First-principles data

Within r2SCAN meta-GGA, a (110) film of TaNi2 (about 11 Å thick, with Al for the outermost Ni) is found to have a DOS near E_F (about ±0.2 eV) of 0.678 states/eV per atom.
Within revPBE+D3, the rhombohedral Cd2ClP(11-20) surface (space group R3m) (slab thickness = 8.6 Å) is found to have a calculated minimum direct energy gap of 1.386 eV.
Mn substituting for Co (next to 6 Co, 1 Ge and 6 Si) in Co4GeSi3 (space group R3) (1 in 16) was studied in DFT (PBE) (remark: doubtful: the moment doesn't fit the electron count, so bands are partly filled on this k-mesh), where its net spin magnetization integrated over the cell equals 1.8 Bohr magnetons and its highest spin moment of any atom equals 0.680 Bohr magnetons.
A neutral Al-on-Ga antisite in monoclinic AlGaIn2Sb4 (space group Pm) (32-site supercell) was studied in DFT (PBE), where its average nearest-neighbor outward relaxation at the defect site equals 0.000 angstrom and its maximum atomic displacement in the host lattice equals 0.005 angstrom.
A neutral W vacancy in WMoO6 (space group P4/n) (32-atom cell) was studied in DFT (PBEsol), where its net spin magnetization integrated over the cell equals 2 Bohr magnetons and its highest spin moment of any atom equals 0.311 Bohr magnetons.
Within DFT (PBEsol), B on the N site (next to 4 Nb and 2 Ti) in tetragonal CNNbTi (space group I-4m2) (with 12.5% boron) is found to have a lattice parameter a of 4.353 angstrom, a cell length c of 8.724 angstrom, an average of the 6 shortest interatomic distances from the doping site of 2.194 angstrom and a per-atom volume change ΔV/V_0 of 0.990 %.
Within r2SCAN meta-GGA, the orthorhombic AsSZn(010) surface (space group Pnma) (slab thickness = 3.7 Å) is found to have a valence band maximum below the vacuum level of 5.19 eV.
Within DFT (PBEsol), a two-dimensional (2D) nanosheet of HfSe8Ta2Zr is found to have a work function φ of 4.91 eV.